First-principles data

Ag₂Ba [P6/mmm], r2SCAN structure | LAK + Boltzmann transport with a constant mean free path (remark: not checked against measurements) | Δρ_⊥/ρ_0 (orbital, averaged over three axes, Bλ = 100 T·nm) 1.2 % | Δρ_⊥/ρ_0 (orbital, averaged over three axes, Bλ = 1000 T·nm) 46 % | relative resistivity change from orbital motion in a longitudinal magnetic field, averaged over three axes at Bℓ = 100 T nm 0.79 % | relative resistivity change from orbital motion in a longitudinal magnetic field, averaged over three axes at Bℓ = 1000 T nm 14 %
GeI⁻ + Br dissociation channel of electron attachment to an isolated GeBrI molecule | PBE0-D3(BJ)//ωB97X-D3(BJ) (remark: not checked against measurements) | thermochemical threshold E_th(0 K) 1.87 eV
gaseous CuCp(py), py: pyridine | PBE0-D3(BJ) | permanent electric dipole moment 6.78 D | HOMO level -5.01 eV | theoretical energy difference between the LUMO and the HOMO 3.26 eV | ZPVE 455.8 kJ/mol | standard absolute molar entropy, 298 K 457 J/(mol K) | strongest IR band position (harmonic) 776 cm^-1
Si DB backed by three Si atoms near the Si(001)/HfO₂ interface, 0.7 Å into the Si from interface 2, the lower (001) face of Si against HfO2, total charge 0, reaction: Si• + HCl → Si-Cl + H | DFT-HSE06 (remark: one path at one site in one model; the bonds that change differ from those named; the released atom ends up bonded, not free; an end point may not be fully relaxed; not checked against measurements) | IS energy referenced to the separated reactants, neutral dangling bond and gas-phase HCl 0.50 eV | E_TS relative to neutral DB + HCl(g) 0.64 eV | ΔE of reaction, isolated reactants to isolated products 0.42 eV
Cu₅Pd₅B₂ [F-43m], r2SCAN structure | LAK + Boltzmann transport with a constant mean free path (remark: the same calculation in r2SCAN missed its lab check; may not be converged) | n_H(295 K) from the magnitude of the mean Hall coefficient 1.83 ×10²² cm⁻³ | 295 K Hall mobility per nm of MFP 1.48 cm²/(V s)
an isolated pair of neutral Si and Bi atoms, lowest electronic state found, relative to the separate atoms | scalar-relativistic LDA (remark: not checked against measurements) | interaction energy ΔE_int at 0.25 Å 10780.2 eV | interaction energy ΔE_int at 0.3 Å 6935.1 eV | interaction energy ΔE_int at 0.35 Å 4692.2 eV | interaction energy ΔE_int at 0.4 Å 3281.7 eV | interaction energy ΔE_int at 0.45 Å 2346.0 eV | interaction energy ΔE_int at 0.5 Å 1713.0 eV
SiOCH model surface of methylated a-SiO₂ (2.8 Si-CH₃/nm², 1.4 OH/nm²), reaction AcOH → OAc* + H* (by O-H scission, opening one of the surface's Si-O bonds; AcOH = acetic acid), 1.45 nm² cell, gas at 10 Pa | transition-state theory on rev-vdW-DF2//r2SCAN+rVV10 (remark: this method missed its lab check on sticking probabilities; a lower, reacted state exists; one patch of a glass that a learned potential made; the product can fall back, so it assumes a further step that takes 1 s; the slab may have a lower form; with estimated vibrations) | log10 of the net rate per site in s⁻¹ at 150 °C, ignoring competing reactions -17.2 | log10 of the net rate per site in s⁻¹ at 250 °C, ignoring competing reactions -16.6 | log10 of the net rate per site in s⁻¹ at 350 °C, ignoring competing reactions -16.3 | log10 of the net rate per site in s⁻¹ at 450 °C, ignoring competing reactions -16.0
the reaction CH2CH* → CH2* + CH* on Ru(10-11) | harmonic transition-state theory on rev-vdW-DF2 (remark: this method missed its lab check on barriers) | lg(k_fwd/s⁻¹) at 200 °C 5.4 | lg(k_fwd/s⁻¹) at 300 °C 6.8 | lg(k_fwd/s⁻¹) at 400 °C 7.7 | lg(k_rev/s⁻¹) at 300 °C, site-normalised, unit coverages -2.5